Simulation summary

crystal & space group & case & method & transverse speed of sound in a polycrystal [km/s] & elastic Debye temperature [K] & measured \\
\hline
Ag$_2$BrCl & P4/mmm & - & GGA-PBEsol & 1.215 & 147.5 & - \\
YLuP2O8 & I-4m2 & - & PET-OMAD-S (machine-learned potential) & 3.648 & 531.6 & - \\
B$_2$PSb & R3m & (0001) plane strained biaxially by +1% & GGA-PBEsol & 4.676 & 622.3 & - \\
Mg$_4$SnSi & P4/mmm & - & GGA-PBEsol & 3.409 & 393.7 & Mg2Si0.5Sn0.5 (alloy, Fm-3m): Debye temperature 262 K (polycrystal, calorimetric, Sb-doped; from T3 term counting one oscillator per formula unit, low-temperature heat capacity) \\
YLuV$_2$O$_8$ & I$\bar{4}$m2 & - & PET-OMAD-S (machine-learned potential) & 3.115 & 441.3 & - \\
Mg$_2$TiSiO$_6$ & R3 & - & GGA-PBEsol & 5.139 & 804.1 & - \\
InAlN2 & R3m & - & GGA-PBEsol & 3.693 & 524.3 & - \\
SrPb & P4/mmm & - & GGA-PBEsol & 1.653 & 170.9 & - \\
Ru3Pd & Pm-3m & - & PET-OMAD-S (machine-learned potential) & 3.670 & 508.6 & - \\
hexagonal diamond Si & P63/mmc & +1.5% uniaxial strain along [11-20] & GGA-PBEsol & 5.106 & 618.1 & unstrained Si (cubic, Fd-3m): transverse speed of sound 5.344 km/s (0 K); unstrained Si (diamond, Fd-3m): Debye temperature 647 K (0 K) \\
zinc telluride (ZnTe) & - & (111) plane strained biaxially by +1% & GGA-PBEsol & 2.059 & 224.4 & unstrained ZnTe (F-43m): Debye temperature 220 K \\
MgZn3Te4 & P-43m & - & PET-OMAD-S (machine-learned potential) & 1.951 & 210.6 & - \\
Y$_4$PS$_3$ & Pm$\bar{3}$m & - & DFT-LDA & 3.540 & 430.2 & - \\
Mg4PbGe & P4/mmm & - & GGA-PBEsol & 2.693 & 307.9 & - \\
magnesium germanium nitride (MgGeN$_2$) & P3m1 & (0001) plane strained biaxially by -3% & GGA-PBEsol & 4.003 & 591.9 & - \\
Sc$_4$AsP$_3$ & Pm$\bar{3}$m & - & PET-OMAD-S (machine-learned potential) & 3.804 & 474.0 & - \\
rutile GeO2 & P42/mnm & -0.75% biaxial strain in the (001) plane & GGA-PBEsol & 4.646 & 730.6 & unstrained GeO2 (rutile, P42/mnm): transverse speed of sound 4.9 km/s (298 K); unstrained GeO2 (tetragonal, P42/mnm): Debye temperature 870 K \\
Hg$_2$SeS & P$\bar{4}$m2 & - & GGA-PBEsol & 1.359 & 151.8 & - \\
B$_3$N$_2$As & I$\bar{4}$m2 & (001) plane strained biaxially by +0.8% & GGA-PBEsol & 6.903 & 1120 & - \\
Na$_3$Y$_2$LuS$_6$ & C2/m & - & PET-OMAD-S (machine-learned potential) & 2.618 & 309.9 & - \\
ZnCd$_3$Te$_4$ & P$\bar{4}$3m & - & PET-OMAD-S (machine-learned potential) & 1.663 & 173.8 & - \\
SnSi3 & P-4m2 & -0.8% uniaxial strain along [100] & GGA-PBEsol & 3.591 & 416.8 & - \\
BaPbF4 & P4/mmm & - & PET-OMAD-S (machine-learned potential) & 1.688 & 215.3 & - \\
BaSrCd$_4$As$_4$ & C2/m & - & PET-OMAD-S (machine-learned potential) & 2.098 & 234.6 & - \\
In$_2$PN & P$\bar{4}$m2 & - & GGA-PBEsol & 2.487 & 305.8 & - \\
K$_4$I$_3$Cl & Pm$\bar{3}$m & - & GGA-PBE & 1.503 & 141.8 & - \\
HfSiC$_2$ & P3m1 & (0001) plane strained biaxially by -1.6% & GGA-PBEsol & 2.716 & 388.9 & - \\
SnGe & F$\bar{4}$3m & - & PET-OMAD-S (machine-learned potential) & 2.118 & 230.0 & - \\
LaPd2Pb & P4/mmm & - & DFT-LDA & 1.350 & 165.5 & - \\
AlInP$_2$ & P$\bar{4}$m2 & - & PET-OMAD-S (machine-learned potential) & 3.026 & 355.0 & - \\
Zn$_3$HgTe$_4$ & P$\bar{4}$3m & - & PET-OMAD-S (machine-learned potential) & 1.762 & 189.9 & - \\
Sc$_4$AgRh$_3$ & Im$\bar{3}$m & - & PET-OMAD-S (machine-learned potential) & 2.331 & 304.9 & - \\